DyAl3 (Pm-3m), temperature: 300 by Boltzmann equation in r²SCAN (remark: without scattering by electrons; metallic, and in good metals electrons carry most of the heat; the lattice part leaves out scattering by electrons, so may be too high) => direction-averaged lattice contribution to the thermal conductivity at 300 K from Boltzmann transport theory at the r2SCAN level 12.02 W/(m K), lattice thermal conductivity along the least conductive direction at 300 K (BTE, r2SCAN) 12.02 W/(m K), anisotropy factor κ$_{lat}$(max)/κ$_{lat}$(min) at T = 300 K from the BTE with the r2SCAN meta-GGA 1.00
Cd2TeS (I-42d), temperature: 300 by Boltzmann equation in r²SCAN+rVV10 => direction-averaged lattice contribution to the thermal conductivity at 300 K from Boltzmann transport theory at the r2SCAN level 3.78 W/(m K), lattice thermal conductivity along the least conductive direction at 300 K (BTE, r2SCAN) 3.77 W/(m K), anisotropy factor κ$_{lat}$(max)/κ$_{lat}$(min) at T = 300 K from the BTE with the r2SCAN meta-GGA 1.01, average relative linewidth ⟨Γ/ω⟩ at 300 K from the r2SCAN phonon Boltzmann equation 1.90 %, proportion of κ$_{L}$ due to wave-like phonon tunnelling at 300 K (Boltzmann equation, r2SCAN) 2.49 %
Y6GaTe3Se2 (C2/m), temperature: 300 by Boltzmann equation in r²SCAN+rVV10 (remark: without scattering by electrons; metallic, and in good metals electrons carry most of the heat; the lattice part leaves out scattering by electrons, so may be too high) => direction-averaged lattice contribution to the thermal conductivity at 300 K from Boltzmann transport theory at the r2SCAN level 11.44 W/(m K), lattice thermal conductivity along the least conductive direction at 300 K (BTE, r2SCAN) 9.96 W/(m K), anisotropy factor κ$_{lat}$(max)/κ$_{lat}$(min) at T = 300 K from the BTE with the r2SCAN meta-GGA 1.32
potassium cadmium arsenide (KCdAs) (P4/nmm, No. 129), temperature: 300 by Boltzmann equation in r²SCAN => direction-averaged lattice contribution to the thermal conductivity at 300 K from Boltzmann transport theory at the r2SCAN level 1.75 W/(m K), lattice thermal conductivity along the least conductive direction at 300 K (BTE, r2SCAN) 0.99 W/(m K), anisotropy factor κ$_{lat}$(max)/κ$_{lat}$(min) at T = 300 K from the BTE with the r2SCAN meta-GGA 2.15, average relative linewidth ⟨Γ/ω⟩ at 300 K from the r2SCAN phonon Boltzmann equation 3.04 %, proportion of κ$_{L}$ due to wave-like phonon tunnelling at 300 K (Boltzmann equation, r2SCAN) 5.28 %
strontium gallium arsenide (Sr$_{3}$Ga$_{2}$As$_{4}$) (C2/c, No. 15), temperature: 300 by Boltzmann equation in r²SCAN => direction-averaged lattice contribution to the thermal conductivity at 300 K from Boltzmann transport theory at the r2SCAN level 1.54 W/(m K), lattice thermal conductivity along the least conductive direction at 300 K (BTE, r2SCAN) 1.22 W/(m K), anisotropy factor κ$_{lat}$(max)/κ$_{lat}$(min) at T = 300 K from the BTE with the r2SCAN meta-GGA 1.40, average relative linewidth ⟨Γ/ω⟩ at 300 K from the r2SCAN phonon Boltzmann equation 1.90 %, proportion of κ$_{L}$ due to wave-like phonon tunnelling at 300 K (Boltzmann equation, r2SCAN) 12.00 %
NaInSn$_{2}$ intermetallic (P2$_{1}$2$_{1}$2$_{1}$, No. 19), temperature: 300 by Boltzmann equation in r²SCAN+rVV10 => direction-averaged lattice contribution to the thermal conductivity at 300 K from Boltzmann transport theory at the r2SCAN level 0.89 W/(m K), lattice thermal conductivity along the least conductive direction at 300 K (BTE, r2SCAN) 0.78 W/(m K), anisotropy factor κ$_{lat}$(max)/κ$_{lat}$(min) at T = 300 K from the BTE with the r2SCAN meta-GGA 1.38, average relative linewidth ⟨Γ/ω⟩ at 300 K from the r2SCAN phonon Boltzmann equation 3.93 %, proportion of κ$_{L}$ due to wave-like phonon tunnelling at 300 K (Boltzmann equation, r2SCAN) 15.05 %
AgCuZnSnTe4 (I-4), temperature: 300 by Boltzmann equation in r²SCAN+rVV10 => direction-averaged lattice contribution to the thermal conductivity at 300 K from Boltzmann transport theory at the r2SCAN level 3.38 W/(m K), lattice thermal conductivity along the least conductive direction at 300 K (BTE, r2SCAN) 3.05 W/(m K), anisotropy factor κ$_{lat}$(max)/κ$_{lat}$(min) at T = 300 K from the BTE with the r2SCAN meta-GGA 1.16, average relative linewidth ⟨Γ/ω⟩ at 300 K from the r2SCAN phonon Boltzmann equation 2.13 %, proportion of κ$_{L}$ due to wave-like phonon tunnelling at 300 K (Boltzmann equation, r2SCAN) 2.36 %
rhombohedral BiAlO3 (R3c), temperature: 300 by Boltzmann equation in r²SCAN => direction-averaged lattice contribution to the thermal conductivity at 300 K from Boltzmann transport theory at the r2SCAN level 4.82 W/(m K), lattice thermal conductivity along the least conductive direction at 300 K (BTE, r2SCAN) 4.67 W/(m K), anisotropy factor κ$_{lat}$(max)/κ$_{lat}$(min) at T = 300 K from the BTE with the r2SCAN meta-GGA 1.10, average relative linewidth ⟨Γ/ω⟩ at 300 K from the r2SCAN phonon Boltzmann equation 3.68 %, proportion of κ$_{L}$ due to wave-like phonon tunnelling at 300 K (Boltzmann equation, r2SCAN) 11.96 %
CrSnO2 (R-3m), temperature: 300 by Boltzmann equation in r²SCAN (remark: without scattering by electrons or spins; metallic, and in good metals electrons carry most of the heat; the lattice part leaves out scattering by electrons, so may be too high) => direction-averaged lattice contribution to the thermal conductivity at 300 K from Boltzmann transport theory at the r2SCAN level 23.44 W/(m K), lattice thermal conductivity along the least conductive direction at 300 K (BTE, r2SCAN) 10.53 W/(m K), anisotropy factor κ$_{lat}$(max)/κ$_{lat}$(min) at T = 300 K from the BTE with the r2SCAN meta-GGA 2.84
YPtBi (F-43m), temperature: 300 by Boltzmann equation in r²SCAN+rVV10 (remark: without scattering by electrons; metallic, and in good metals electrons carry most of the heat; the lattice part leaves out scattering by electrons, so may be too high) => direction-averaged lattice contribution to the thermal conductivity at 300 K from Boltzmann transport theory at the r2SCAN level 7.18 W/(m K), lattice thermal conductivity along the least conductive direction at 300 K (BTE, r2SCAN) 7.18 W/(m K), anisotropy factor κ$_{lat}$(max)/κ$_{lat}$(min) at T = 300 K from the BTE with the r2SCAN meta-GGA 1.00
stannite Cu2CdSiTe4 (I-42m), temperature: 300 by Boltzmann equation in r²SCAN+rVV10 => direction-averaged lattice contribution to the thermal conductivity at 300 K from Boltzmann transport theory at the r2SCAN level 5.04 W/(m K), lattice thermal conductivity along the least conductive direction at 300 K (BTE, r2SCAN) 4.25 W/(m K), anisotropy factor κ$_{lat}$(max)/κ$_{lat}$(min) at T = 300 K from the BTE with the r2SCAN meta-GGA 1.28, average relative linewidth ⟨Γ/ω⟩ at 300 K from the r2SCAN phonon Boltzmann equation 1.57 %, proportion of κ$_{L}$ due to wave-like phonon tunnelling at 300 K (Boltzmann equation, r2SCAN) 1.94 %